First-principles data

Q: What does r2SCAN meta-GGA give for an O atom (bonded to 3 Ga; 2.88 Å from the defect) at an O vacancy holding one H (charge +1; as H on metal; the missing O was bonded to 2 Ga and 1 Zn; nearest metals Ga at 1.8 Å, Zn at 2.2 Å, Ga at 2.8 Å, Ga at 3.1 Å and Ga at 3.3 Å) in a-GaZnO (Ga:Zn = 2:1) (remark: such values missed their lab check; a learned potential made the glass)?
A: The quadrupole coupling C_Q of ¹⁷O is 6.14 MHz and the field-gradient asymmetry η is 0.31.

Task: estimate the HSE06 on r2SCAN geometries result for an O atom (bonded to 1 In and 3 Ga; to 1 In and 2 Ga without the defect; 2.91 Å from the defect) at interstitial H (charge -1; as a hydroxyl; nearest metals Ga at 2.5 Å, Ga at 2.5 Å, Ga at 2.5 Å, In at 2.5 Å and Ga at 3.1 Å) in a-InGaO (In:Ga = 1:1) (remark: such values missed their lab check; a learned potential made the glass; metals trap two of the electrons, and in HSE06 such forms are almost never as stable as charge +1; includes a lasting rearrangement of the glass).
Answer: quadrupole coupling C_Q of ¹⁷O -2.12 MHz

Q: What does HSE06 on r2SCAN geometries give for an O atom (bonded to 1 Ga and 3 Zn; 2.61 Å from the defect) at an O vacancy holding one H (charge +1; as H on metal; the missing O was bonded to 1 Ga and 3 Zn; nearest metals Ga at 1.8 Å, Zn at 1.9 Å, Zn at 2.4 Å, Zn at 3.0 Å and Zn at 3.2 Å) in a-GaZnO (Ga:Zn = 1:2) (remark: such values missed their lab check; a learned potential made the glass)?
A: The quadrupole coupling C_Q of ¹⁷O is -2.49 MHz.

Task: estimate the HSE06 on r2SCAN geometries result for an O atom (bonded to 1 In, 2 Ga and 1 Zn; 3.44 Å from the defect) at interstitial H (charge +1; as a hydroxyl; nearest metals Ga at 2.4 Å, Ga at 2.6 Å, In at 2.7 Å, In at 2.8 Å and Ga at 2.9 Å) in a-InGaZnO4 model prepared by cooling at 270 K/ps (remark: such values missed their lab check; a learned potential made the glass; the sign means little, as η is near 1).
Answer: quadrupole coupling C_Q of ¹⁷O -1.12 MHz

Q: What does LAK on r2SCAN geometries give for an O atom (bonded to 3 In and 1 Zn; 2.55 Å from the defect) at interstitial H (charge -1; as H on metal; nearest metals Zn at 1.7 Å, In at 1.9 Å, In at 2.8 Å, Zn at 3.0 Å and Zn at 3.2 Å) in amorphous In-Ga-Zn oxide (In:Ga:Zn = 3:1:2) (remark: such values missed their lab check; a learned potential made the glass; usually not the lowest form at this charge; includes a lasting rearrangement of the glass)?
A: The quadrupole coupling C_Q of ¹⁷O is 1.40 MHz.

Q: What does r2SCAN meta-GGA give for an O atom (bonded to 2 In and 1 Zn; to 2 In and 2 Zn without the defect; 2.58 Å from the defect) at an O vacancy holding two H (charge 0; as two H on metals; the missing O was bonded to 2 In and 2 Zn; nearest metals Zn at 1.9 Å, Zn at 2.3 Å, In at 2.4 Å, In at 2.6 Å and Zn at 2.7 Å) in a-InZnO (In:Zn = 1:3) (remark: such values missed their lab check; a learned potential made the glass; includes a lasting rearrangement of the glass)?
A: The quadrupole coupling C_Q of ¹⁷O is 4.84 MHz and the field-gradient asymmetry η is 0.40.

Q: What does HSE06 on r2SCAN geometries give for an O atom (bonded to 2 In and 1 Ga; 2.68 Å from the defect) at an O vacancy holding one H (charge -1; as H on metal; the missing O was bonded to 1 In, 1 Ga and 2 Zn; nearest metals Zn at 2.1 Å, In at 2.3 Å, Zn at 2.3 Å, Ga at 2.5 Å and Ga at 3.4 Å) in amorphous In-Ga-Zn oxide (In:Ga:Zn = 1:1:2) (remark: such values missed their lab check; a learned potential made the glass; metals trap two of the electrons, and in HSE06 such forms are almost never as stable as charge +1; includes a lasting rearrangement of the glass)?
A: The quadrupole coupling C_Q of ¹⁷O is -5.39 MHz.

Q: What does r2SCAN meta-GGA give for an O atom (bonded to 3 In; 3.15 Å from the defect) at an O vacancy (charge 0; the missing O was bonded to 2 In and 1 Ga; nearest metals In at 1.7 Å, In at 1.7 Å, Ga at 2.6 Å, Ga at 3.1 Å and Ga at 3.3 Å) in a-InGaO (In:Ga = 2:1) (remark: such values missed their lab check; a learned potential made the glass; it may ionize in a larger cell)?
A: The quadrupole coupling C_Q of ¹⁷O is 3.81 MHz and the field-gradient asymmetry η is 0.48.

Q: What does HSE06 on r2SCAN geometries give for an O atom (bonded to 3 Ga; 3.72 Å from the defect) at an O vacancy (charge 0; the missing O was bonded to 3 Ga; nearest metals Ga at 1.2 Å, Ga at 1.9 Å, Ga at 2.5 Å, Ga at 3.3 Å and Ga at 3.4 Å) in amorphous Ga2O3 (remark: such values missed their lab check; a learned potential made the glass; includes a lasting rearrangement of the glass)?
A: The quadrupole coupling C_Q of ¹⁷O is 3.40 MHz.

Q: What does r2SCAN meta-GGA give for an O atom (bonded to 1 In, 2 Ga and 1 Zn; 3.57 Å from the defect) at an O vacancy (charge +2; the missing O was bonded to 3 Ga; nearest metals Ga at 2.0 Å, Ga at 2.1 Å, Ga at 2.2 Å, Zn at 2.7 Å and Zn at 3.1 Å) in amorphous oxide with a metal composition of In:Ga:Zn = 1:2:1 (remark: such values missed their lab check; a learned potential made the glass; the sign means little, as η is near 1)?
A: The quadrupole coupling C_Q of ¹⁷O is -1.68 MHz and the field-gradient asymmetry η is 0.93.

Q: What does HSE06 on r2SCAN geometries give for an O atom (bonded to 3 In; 2.72 Å from the defect) at an O vacancy holding one H (charge -1; as H on metal; the missing O was bonded to 3 In and 1 Ga; nearest metals In at 2.1 Å, Ga at 2.2 Å, In at 2.5 Å, In at 2.7 Å and In at 3.7 Å) in a-InGaO (In:Ga = 3:1) (remark: such values missed their lab check; a learned potential made the glass; it may ionize in a larger cell; metals trap two of the electrons, and in HSE06 such forms are almost never as stable as charge +1)?
A: The quadrupole coupling C_Q of ¹⁷O is 5.78 MHz.

Task: estimate the HSE06 on r2SCAN geometries result for an O atom (bonded to 3 In and 1 Ga; 2.65 Å from the defect) at interstitial H (charge +1; as a hydroxyl; nearest metals In at 2.7 Å, Ga at 2.7 Å, In at 2.8 Å, In at 2.8 Å and Ga at 3.2 Å) in amorphous oxide with a metal composition of In:Ga:Zn = 4:2:3 (remark: such values missed their lab check; a learned potential made the glass).
Answer: quadrupole coupling C_Q of ¹⁷O -2.86 MHz